Simulation summary

rhombohedral Ge2O3 (space group R-3c) was studied in r²SCAN+U, where its cell volume per atom equals 16.9 A^3/atom.
Within r²SCAN, orthorhombic ZnK2H2O (space group Cmcm) is found to have a magnetic moment of 0.00 μB/atom.
orthorhombic TcLaO2N (space group Pnma) was studied in HSE06, where its cell volume per atom equals 12.4 A^3/atom.
MgAl2SiN4 (space group Pmn21) was studied in diffusion Monte Carlo on cohesion (with LDA's fixed nodes, against r²SCAN+rVV10), where its DMC correction to the cohesive energy equals -0.10 eV/atom.